formula, case, theory, remark, result
cleavage of the Si–O bond by H2O2 (O–O bond retained) in water for the Si(OSiH3)2F-OSiH3 cluster model of SiO2, "3 further explicit waters, etchant at 1 mol/L, associative path", PBE0-D3(BJ)/SMD//B3LYP-D4, this method missed its lab check, "Gibbs energy of the reactant complex relative to the separated reactants (25 °C) 34.0 kJ/mol; Gibbs energy of the first intermediate relative to the separated reactants (adduct, 25 °C) 59.8 kJ/mol; Gibbs energy of the second transition state relative to the separated reactants (H transfer, 25 °C) 76.3 kJ/mol; Gibbs energy of the second intermediate relative to the separated reactants (adduct, 25 °C) 76.8 kJ/mol; Gibbs energy of the third transition state relative to the separated reactants (Si-O breaks, 25 °C) 85.3 kJ/mol; Gibbs energy of the product complex relative to the separated reactants (25 °C) 59.0 kJ/mol"
the aqueous cleavage of the Si-F bond of Si(OH)F2-F by water, "3 further explicit waters, in pure water, associative path", ωB97M-V/SMD//B3LYP-D4, this method missed its lab check, "Gibbs energy of the reactant complex relative to the separated reactants (25 °C) 10.2 kJ/mol; Gibbs energy of the first transition state relative to the separated reactants (Si-O forms, 25 °C) 22.1 kJ/mol; Gibbs energy of the first intermediate relative to the separated reactants (adduct, 25 °C) 6.5 kJ/mol; Gibbs energy of the second intermediate relative to the separated reactants (adduct, 25 °C) 9.0 kJ/mol; Gibbs energy of the third transition state relative to the separated reactants (Si-F breaks, 25 °C) 32.3 kJ/mol; Gibbs energy of the product complex relative to the separated reactants (25 °C) 13.9 kJ/mol"
NH3-promoted Si–O hydrolysis in water of Si(CH3)(OH)2-OSiH3 (a cluster model of low-k organosilicate glass), "3 further explicit waters, etchant at 1 mol/L, associative path", ωB97M-V/SMD//B3LYP-D4, this method missed its lab check, "Gibbs energy of the reactant complex relative to the separated reactants (25 °C) 19.3 kJ/mol; Gibbs energy of the first transition state relative to the separated reactants (Si-O forms and H transfer, 25 °C) 63.5 kJ/mol; Gibbs energy of the intermediate relative to the separated reactants (adduct, 25 °C) 61.6 kJ/mol; Gibbs energy of the second transition state relative to the separated reactants (Si-O breaks, 25 °C) 69.8 kJ/mol; Gibbs energy of the product complex relative to the separated reactants (25 °C) 28.0 kJ/mol"
aqueous cleavage of the Si-N bond of Si(NH2)3-N(SiH3)2 (a cluster model of silicon nitride) by H2O2 (keeping its O-O bond), "3 further explicit waters, etchant at 1 mol/L", LC-ωPBE-D3(BJ)/SMD//B3LYP-D4, this method missed its lab check, Gibbs energy of the reactant complex relative to the separated reactants (25 °C) 13.1 kJ/mol; Gibbs energy of the product complex relative to the separated reactants (25 °C) -20.0 kJ/mol
"Si nitride Si-N scission by HF (Si(NH2)3-NHSiH3 cluster, aqueous phase)", "3 further explicit waters, etchant at 1 mol/L, associative path", ωB97M-V/SMD//B3LYP-D4, this method missed its lab check, "Gibbs energy of the reactant complex relative to the separated reactants (25 °C) 2.8 kJ/mol; Gibbs energy of the first transition state relative to the separated reactants (Si-F forms, 25 °C) 6.7 kJ/mol; Gibbs energy of the first intermediate relative to the separated reactants (adduct, 25 °C) -49.3 kJ/mol; Gibbs energy of the second intermediate relative to the separated reactants (adduct, 25 °C) 9.0 kJ/mol; Gibbs energy of the third transition state relative to the separated reactants (H transfer, 25 °C) 12.2 kJ/mol; Gibbs energy of the third intermediate relative to the separated reactants (adduct, 25 °C) -7.4 kJ/mol"
aqueous cleavage of the Si-Si bond of Si(OH)3-SiH2CH3 (a cluster model of carbon-doped silicon) by OH⁻, "3 further explicit waters, etchant at 1 mol/L, associative path", LC-ωPBE-D3(BJ)/SMD//B3LYP-D4, this method missed its lab check, "Gibbs energy of the reactant complex relative to the separated reactants (25 °C) -3.1 kJ/mol; Gibbs energy of the first transition state relative to the separated reactants (Si-O forms, 25 °C) 43.4 kJ/mol; Gibbs energy of the intermediate relative to the separated reactants (adduct, 25 °C) 29.0 kJ/mol; Gibbs energy of the second transition state relative to the separated reactants (Si-Si breaks and H transfer, 25 °C) 59.7 kJ/mol; Gibbs energy of the product complex relative to the separated reactants (25 °C) -112.3 kJ/mol"
HF2⁻-induced Si–O scission of SiF3-OSi(NH2)3 (SiON cluster model) in water, "3 further explicit waters, etchant at 1 mol/L, associative path", ωB97M-V/C-PCM//B3LYP-D4, this method missed its lab check, "Gibbs energy of the reactant complex relative to the separated reactants (25 °C) 30.2 kJ/mol; Gibbs energy of the first intermediate relative to the separated reactants (adduct, 25 °C) -23.6 kJ/mol; Gibbs energy of the second transition state relative to the separated reactants (Si-F forms, 25 °C) 6.8 kJ/mol; Gibbs energy of the second intermediate relative to the separated reactants (adduct, 25 °C) -31.4 kJ/mol; Gibbs energy of the third transition state relative to the separated reactants (3 H transfers, 25 °C) -0.7 kJ/mol; Gibbs energy of the third intermediate relative to the separated reactants (adduct, 25 °C) -35.9 kJ/mol"
aqueous cleavage of the Hf-N bond of Hf(NH2)3-NHHf(NH2)3 (a cluster model of a nitrogen-rich nitride of Hf) by OH⁻, "3 further explicit waters, etchant at 1 mol/L, hydrolysis", LC-ωPBE-D3(BJ)/SMD//B3LYP-D4, "this method missed its lab check; includes the metal's uptake of water; the metal may hold too few waters; forms with a further bridge, which can be much lower, were left out", "Gibbs energy of the reactant complex relative to the separated reactants (25 °C) -275.9 kJ/mol; Gibbs energy of the transition state relative to the separated reactants (Hf-N breaks, 25 °C) -221.4 kJ/mol; Gibbs energy of the product complex relative to the separated reactants (25 °C) -298.8 kJ/mol"
the aqueous cleavage of the Si-H bond of SiH(SiH3)2-H (a cluster model of silicon) by HF, "3 further explicit waters, etchant at 1 mol/L, associative path", PBE0-D3(BJ)/SMD//B3LYP-D4, this method missed its lab check, "Gibbs energy of the reactant complex relative to the separated reactants (25 °C) 28.6 kJ/mol; Gibbs energy of the first transition state relative to the separated reactants (Si-F forms and 2 H transfers, 25 °C) 84.1 kJ/mol; Gibbs energy of the intermediate relative to the separated reactants (adduct, 25 °C) 84.2 kJ/mol; Gibbs energy of the product complex relative to the separated reactants (25 °C) -12.9 kJ/mol"
the aqueous cleavage of the Zr-N bond of Zr(OH)3-NHZr(OH)3 (a cluster model of the oxidised surface of a nitride of Zr) by HF2⁻, "3 further explicit waters, etchant at 1 mol/L, a path on which the metal first binds the new group", ωB97M-V/C-PCM//B3LYP-D4, "this method missed its lab check; includes the metal's uptake of water; the metal may hold too few waters; forms with a further bridge, which can be much lower, were left out", "Gibbs energy of the reactant complex relative to the separated reactants (25 °C) -123.4 kJ/mol; Gibbs energy of the first transition state relative to the separated reactants (Zr-F forms, 25 °C) -121.0 kJ/mol; Gibbs energy of the first intermediate relative to the separated reactants (with the bond whole and a new group other than water on the metal, 25 °C) -205.5 kJ/mol; Gibbs energy of the second transition state relative to the separated reactants (Zr-F forms, 25 °C) -183.1 kJ/mol; Gibbs energy of the second intermediate relative to the separated reactants (with the bond whole and a new group other than water on the metal, 25 °C) -284.5 kJ/mol; Gibbs energy of the product complex relative to the separated reactants (25 °C) -255.8 kJ/mol"
the aqueous cleavage of the Si-O bond of SiH3-OSiH3 (a cluster model of hydrogen silsesquioxane) by HF2⁻, "3 further explicit waters, etchant at 1 mol/L, associative path", DLPNO-CCSD(T)/CBS//B3LYP-D4 plus ωB97M-V/SMD solvation, this method missed its lab check, "Gibbs energy of the reactant complex relative to the separated reactants (25 °C) 36.6 kJ/mol; Gibbs energy of the first transition state relative to the separated reactants (Si-F forms and 2 H transfers, 25 °C) 69.9 kJ/mol; Gibbs energy of the intermediate relative to the separated reactants (adduct, 25 °C) 36.4 kJ/mol; Gibbs energy of the second transition state relative to the separated reactants (Si-O breaks and 2 H transfers, 25 °C) 53.9 kJ/mol; Gibbs energy of the product complex relative to the separated reactants (25 °C) 9.7 kJ/mol"
reaction in which aqueous F⁻ cleaves the Si-H bond of Si(OH)3-H, "3 further explicit waters, etchant at 1 mol/L, associative path", ωB97M-V/C-PCM//B3LYP-D4, this method missed its lab check, "Gibbs energy of the reactant complex relative to the separated reactants (25 °C) 3.0 kJ/mol; Gibbs energy of the first transition state relative to the separated reactants (Si-F forms, 25 °C) 32.7 kJ/mol; Gibbs energy of the first intermediate relative to the separated reactants (adduct, 25 °C) 21.7 kJ/mol; Gibbs energy of the second transition state relative to the separated reactants (Si-H breaks, 25 °C) 67.7 kJ/mol; Gibbs energy of the second intermediate relative to the separated reactants (with the bond broken and a new group on the center, 25 °C) 39.3 kJ/mol; Gibbs energy of the product complex relative to the separated reactants (25 °C) -66.5 kJ/mol"
the aqueous cleavage of the Si-N bond of SiF3-NHSiH3 (a cluster model of silicon nitride) by acetic acid, "3 further explicit waters, etchant at 1 mol/L, associative path", LC-ωPBE-D3(BJ)/SMD//B3LYP-D4, this method missed its lab check, "Gibbs energy of the reactant complex relative to the separated reactants (25 °C) 23.6 kJ/mol; Gibbs energy of the first intermediate relative to the separated reactants (adduct, 25 °C) 10.9 kJ/mol; Gibbs energy of the second intermediate relative to the separated reactants (adduct, 25 °C) 14.8 kJ/mol; Gibbs energy of the third intermediate relative to the separated reactants (adduct, 25 °C) -13.5 kJ/mol; Gibbs energy of the fourth transition state relative to the separated reactants (Si-O forms, 25 °C) 10.0 kJ/mol; Gibbs energy of the fourth intermediate relative to the separated reactants (adduct, 25 °C) -10.4 kJ/mol"
aqueous cleavage of the Si-As bond of SiH2(OH)-AsH2 (a cluster model of arsenic-doped silicon) by HF2⁻, "3 further explicit waters, etchant at 1 mol/L, associative path", LC-ωPBE-D3(BJ)/SMD//B3LYP-D4, this method missed its lab check, "Gibbs energy of the reactant complex relative to the separated reactants (25 °C) 25.0 kJ/mol; Gibbs energy of the first transition state relative to the separated reactants (Si-F forms, 25 °C) 46.9 kJ/mol; Gibbs energy of the intermediate relative to the separated reactants (adduct, 25 °C) 34.5 kJ/mol; Gibbs energy of the second transition state relative to the separated reactants (Si-As breaks and H transfer, 25 °C) 42.6 kJ/mol; Gibbs energy of the product complex relative to the separated reactants (25 °C) -65.3 kJ/mol"
Hf–O bond-breaking step in the wet etching of HfO2 (modeled by the Hf(OH)3-OHf(OH)3 cluster) by CH3COOH(aq), "3 further explicit waters, etchant at 1 mol/L, a path on which the metal first binds the new group", LC-ωPBE-D3(BJ)/SMD//B3LYP-D4, "this method missed its lab check; includes the metal's uptake of water; the metal may hold too few waters; forms with a further bridge, which can be much lower, were left out", "Gibbs energy of the reactant complex relative to the separated reactants (25 °C) -87.5 kJ/mol; Gibbs energy of the first transition state relative to the separated reactants (Hf-O forms, 25 °C) -74.0 kJ/mol; Gibbs energy of the first intermediate relative to the separated reactants (with the bond whole and a new group other than water on the metal, 25 °C) -138.5 kJ/mol; Gibbs energy of the second intermediate relative to the separated reactants (with the bond whole and a new group other than water on the metal, 25 °C) -94.4 kJ/mol; Gibbs energy of the third transition state relative to the separated reactants (Hf-O breaks, 25 °C) -84.2 kJ/mol; Gibbs energy of the product complex relative to the separated reactants (25 °C) -91.8 kJ/mol"
HF-aided reaction of Si(NHSiH3)3-NH2 (SiN cluster model) with liquid water to break the Si-N bond, "3 further explicit waters, etchant at 1 mol/L, associative path", r2SCAN-D4/SMD//B3LYP-D4, this method missed its lab check, "Gibbs energy of the reactant complex relative to the separated reactants (25 °C) -8.1 kJ/mol; Gibbs energy of the first transition state relative to the separated reactants (Si-O forms and H transfer, 25 °C) 37.3 kJ/mol; Gibbs energy of the intermediate relative to the separated reactants (adduct, 25 °C) 6.0 kJ/mol; Gibbs energy of the product complex relative to the separated reactants (25 °C) -69.5 kJ/mol"
aqueous oxidation of the Si-H bond of Si(AsH2)(SiH3)(OH)-H (a cluster model of silicon with arsenic) by peracetic acid, "3 further explicit waters, etchant at 1 mol/L, one-step oxidation", PBE0-D3(BJ)/SMD//B3LYP-D4, this method missed its lab check, "Gibbs energy of the reactant complex relative to the separated reactants (25 °C) 13.2 kJ/mol; Gibbs energy of the transition state relative to the separated reactants (Si-O forms, H-O forms, Si-H breaks, O-O breaks and H transfer, 25 °C) 94.2 kJ/mol; Gibbs energy of the product complex relative to the separated reactants (25 °C) -426.3 kJ/mol"
rupture of the Si–O linkage of Si(OH)3-OSiH3 (a molecular model of SiO2) on attack by HF together with HCl in water, "3 further explicit waters, etchant at 1 mol/L, its parts already together, associative path", LC-ωPBE-D3(BJ)/SMD//B3LYP-D4, this method missed its lab check, "Gibbs energy of the reactant complex relative to the separated reactants (25 °C) 14.1 kJ/mol; Gibbs energy of the first transition state relative to the separated reactants (Si-F forms and H transfer, 25 °C) 61.8 kJ/mol; Gibbs energy of the first intermediate relative to the separated reactants (adduct, 25 °C) 40.2 kJ/mol; Gibbs energy of the second transition state relative to the separated reactants (H transfer, 25 °C) 46.1 kJ/mol; Gibbs energy of the second intermediate relative to the separated reactants (adduct, 25 °C) 37.3 kJ/mol; Gibbs energy of the product complex relative to the separated reactants (25 °C) 11.7 kJ/mol"
aqueous cleavage of the Si-O bond of Si(OSiH3)2(CH3)-OSiH3 (a cluster model of a low-k organosilicate) by H2O2 (keeping its O-O bond), "3 further explicit waters, etchant at 1 mol/L, associative path", LC-ωPBE-D3(BJ)/SMD//B3LYP-D4, this method missed its lab check, "Gibbs energy of the reactant complex relative to the separated reactants (25 °C) 34.8 kJ/mol; Gibbs energy of the intermediate relative to the separated reactants (adduct, 25 °C) 112.7 kJ/mol; Gibbs energy of the product complex relative to the separated reactants (25 °C) 51.3 kJ/mol"
Ge–N bond scission by H3PO4(aq) in the Ge(OH)3-NH2 cluster model of an oxidized Ge nitride surface, "3 further explicit waters, etchant at 1 mol/L, associative path", r2SCAN-D4/SMD//B3LYP-D4, this method missed its lab check, "Gibbs energy of the reactant complex relative to the separated reactants (25 °C) -14.7 kJ/mol; Gibbs energy of the first transition state relative to the separated reactants (Ge-O forms, 25 °C) -8.9 kJ/mol; Gibbs energy of the intermediate relative to the separated reactants (adduct, 25 °C) -51.0 kJ/mol; Gibbs energy of the second transition state relative to the separated reactants (Ge-N breaks, 25 °C) -5.3 kJ/mol; Gibbs energy of the product complex relative to the separated reactants (25 °C) -54.4 kJ/mol"
aqueous-phase oxidation by the HO2⁻ anion of the Ge–H bond in SiGe modeled as a Ge(SiH3)2F–H cluster, "3 further explicit waters, etchant at 1 mol/L, multistep oxidation", PBE0-D3(BJ)/SMD//B3LYP-D4, this method missed its lab check, "Gibbs energy of the reactant complex relative to the separated reactants (25 °C) 14.2 kJ/mol; Gibbs energy of the intermediate relative to the separated reactants (adduct, 25 °C) -10.8 kJ/mol; Gibbs energy of the second transition state relative to the separated reactants (Ge-O forms, H-O forms, Ge-H breaks, O-O breaks and H transfer, 25 °C) 88.0 kJ/mol; Gibbs energy of the product complex relative to the separated reactants (25 °C) -375.7 kJ/mol"
combined attack of H3PO4 and H3O⁺ on a Si(OSiH3)F2-OSiH3 cluster representing SiO2 with Si–O bond rupture in aqueous medium, "3 further explicit waters, etchant at 1 mol/L, its parts already together, associative path", r2SCAN-D4/SMD//B3LYP-D4, this method missed its lab check, "Gibbs energy of the reactant complex relative to the separated reactants (25 °C) 22.0 kJ/mol; Gibbs energy of the first intermediate relative to the separated reactants (adduct, 25 °C) 47.0 kJ/mol; Gibbs energy of the second intermediate relative to the separated reactants (adduct, 25 °C) 43.4 kJ/mol; Gibbs energy of the third intermediate relative to the separated reactants (adduct, 25 °C) 56.3 kJ/mol; Gibbs energy of the third transition state relative to the separated reactants (Si-O breaks, 25 °C) 60.7 kJ/mol; Gibbs energy of the product complex relative to the separated reactants (25 °C) 37.5 kJ/mol"
aqueous oxidation of the Si-H bond of Si(SiH3)(NH2)(OH)-H (a cluster model of silicon with nitrogen) by HO2⁻, "3 further explicit waters, etchant at 1 mol/L, multistep oxidation", PBE0-D3(BJ)/SMD//B3LYP-D4, this method missed its lab check, "Gibbs energy of the reactant complex relative to the separated reactants (25 °C) -7.6 kJ/mol; Gibbs energy of the first transition state relative to the separated reactants (Si-O forms, 25 °C) 24.5 kJ/mol; Gibbs energy of the intermediate relative to the separated reactants (adduct, 25 °C) 4.8 kJ/mol; Gibbs energy of the second transition state relative to the separated reactants (H-O forms, Si-H breaks, O-O breaks and H transfer, 25 °C) 34.8 kJ/mol; Gibbs energy of the product complex relative to the separated reactants (25 °C) -445.3 kJ/mol"
reaction with liquid water that breaks the Ti–N bond in a Ti(OH)3-NHTi(OH)3 cluster representing the oxidized surface of titanium nitride, "3 further explicit waters, in pure water, hydrolysis", r2SCAN-D4/SMD//B3LYP-D4, "this method missed its lab check; includes the metal's uptake of water; the metal may hold too few waters; forms with a further bridge, which can be much lower, were left out", "Gibbs energy of the reactant complex relative to the separated reactants (25 °C) -24.7 kJ/mol; Gibbs energy of the transition state relative to the separated reactants (Ti-N breaks, 25 °C) -7.7 kJ/mol; Gibbs energy of the product complex relative to the separated reactants (25 °C) -62.8 kJ/mol"
the aqueous oxidation of the Si-Si bond of Si(OH)3-SiH3 (a cluster model of silicon) by HO2⁻, "6 further explicit waters, etchant at 1 mol/L, multistep oxidation", r2SCAN-D4/SMD//B3LYP-D4, this method missed its lab check, "Gibbs energy of the reactant complex relative to the separated reactants (25 °C) -16.2 kJ/mol; Gibbs energy of the first transition state relative to the separated reactants (Si-O forms, 25 °C) 17.4 kJ/mol; Gibbs energy of the intermediate relative to the separated reactants (adduct, 25 °C) 0.6 kJ/mol; Gibbs energy of the second transition state relative to the separated reactants (Si-O forms, Si-Si breaks, O-O breaks and H transfer, 25 °C) -5.1 kJ/mol; Gibbs energy of the product complex relative to the separated reactants (25 °C) -550.2 kJ/mol"
aqueous cleavage of the Ti-N bond of Ti(NH2)3-NHTi(NH2)3 (a cluster model of a nitrogen-rich nitride of Ti) by acid hydrolysis with H3O⁺, "3 further explicit waters, etchant at 1 mol/L, hydrolysis", ωB97M-V/C-PCM//B3LYP-D4, "this method missed its lab check; includes the metal's uptake of water; the metal may hold too few waters; forms with a further bridge, which can be much lower, were left out", "Gibbs energy of the reactant complex relative to the separated reactants (25 °C) -430.5 kJ/mol; Gibbs energy of the transition state relative to the separated reactants (Ti-N breaks, 25 °C) -384.5 kJ/mol; Gibbs energy of the product complex relative to the separated reactants (25 °C) -407.5 kJ/mol"
splitting of Si(OSiH3)2(CH3)–OSiH3 (a cluster mimicking low-k organosilica) at the Si–O bond by HF under aqueous conditions, "3 further explicit waters, etchant at 1 mol/L, associative path", PBE0-D3(BJ)/SMD//B3LYP-D4, this method missed its lab check, "Gibbs energy of the reactant complex relative to the separated reactants (25 °C) 31.1 kJ/mol; Gibbs energy of the first transition state relative to the separated reactants (Si-F forms and 2 H transfers, 25 °C) 74.7 kJ/mol; Gibbs energy of the intermediate relative to the separated reactants (adduct, 25 °C) 73.1 kJ/mol; Gibbs energy of the product complex relative to the separated reactants (25 °C) 25.0 kJ/mol"
Si–N bond cleavage by aqueous OH⁻ in the silicon nitride cluster model Si(NHSiH3)2F-NHSiH3, "3 further explicit waters, etchant at 1 mol/L, associative path", r2SCAN-D4/SMD//B3LYP-D4, this method missed its lab check, "Gibbs energy of the reactant complex relative to the separated reactants (25 °C) 25.2 kJ/mol; Gibbs energy of the first transition state relative to the separated reactants (Si-O forms and H transfer, 25 °C) 46.4 kJ/mol; Gibbs energy of the first intermediate relative to the separated reactants (adduct, 25 °C) -16.5 kJ/mol; Gibbs energy of the second intermediate relative to the separated reactants (adduct, 25 °C) 12.1 kJ/mol; Gibbs energy of the third transition state relative to the separated reactants (Si-N breaks and H transfer, 25 °C) 10.4 kJ/mol; Gibbs energy of the product complex relative to the separated reactants (25 °C) -39.0 kJ/mol"
the aqueous cleavage of the Ge-O bond of Ge(OH)3-OSiH3 (a cluster model of SiGe's oxide) by two HF, "3 further explicit waters, etchant at 1 mol/L, its parts already together, associative path", ωB97M-V/C-PCM//B3LYP-D4, this method missed its lab check, "Gibbs energy of the reactant complex relative to the separated reactants (25 °C) 38.5 kJ/mol; Gibbs energy of the first transition state relative to the separated reactants (Ge-F forms and H transfer, 25 °C) 44.6 kJ/mol; Gibbs energy of the first intermediate relative to the separated reactants (adduct, 25 °C) 24.3 kJ/mol; Gibbs energy of the second transition state relative to the separated reactants (2 H transfers, 25 °C) 29.5 kJ/mol; Gibbs energy of the second intermediate relative to the separated reactants (adduct, 25 °C) 1.6 kJ/mol; Gibbs energy of the third transition state relative to the separated reactants (Ge-F forms and H transfer, 25 °C) 46.1 kJ/mol"
Si-Si oxidation in the Si(OH)3-SiH3 silicon cluster model by H2O2(aq), "2 further explicit waters, etchant at 1 mol/L, multistep oxidation", ωB97M-V/SMD//B3LYP-D4, this method missed its lab check, "Gibbs energy of the reactant complex relative to the separated reactants (25 °C) 17.4 kJ/mol; Gibbs energy of the first intermediate relative to the separated reactants (adduct, 25 °C) 80.1 kJ/mol; Gibbs energy of the second intermediate relative to the separated reactants (adduct, 25 °C) 54.5 kJ/mol; Gibbs energy of the third transition state relative to the separated reactants (Si-O forms, Si-Si breaks, O-O breaks and H transfer, 25 °C) 94.8 kJ/mol; Gibbs energy of the product complex relative to the separated reactants (25 °C) -537.8 kJ/mol"
"breaking of the Ge-O bond in a cluster model of SiGe, GeH2(SiH3)-OH, on reaction with HF in the aqueous phase", "3 further explicit waters, etchant at 1 mol/L, associative path", ωB97M-V/SMD//B3LYP-D4, this method missed its lab check, "Gibbs energy of the reactant complex relative to the separated reactants (25 °C) 18.3 kJ/mol; Gibbs energy of the first transition state relative to the separated reactants (Ge-F forms and 4 H transfers, 25 °C) 63.8 kJ/mol; Gibbs energy of the intermediate relative to the separated reactants (adduct, 25 °C) 6.8 kJ/mol; Gibbs energy of the product complex relative to the separated reactants (25 °C) 6.5 kJ/mol"
aqueous-phase oxidation by the HO2⁻ anion of the Ge–H bond in SiGe modeled as a Ge(SiH3)(OH)2–H cluster, "3 further explicit waters, etchant at 1 mol/L, one-step oxidation", r2SCAN-D4/SMD//B3LYP-D4, this method missed its lab check, "Gibbs energy of the reactant complex relative to the separated reactants (25 °C) 2.6 kJ/mol; Gibbs energy of the transition state relative to the separated reactants (Ge-O forms, H-O forms, Ge-H breaks and O-O breaks, 25 °C) 51.9 kJ/mol; Gibbs energy of the product complex relative to the separated reactants (25 °C) -377.5 kJ/mol"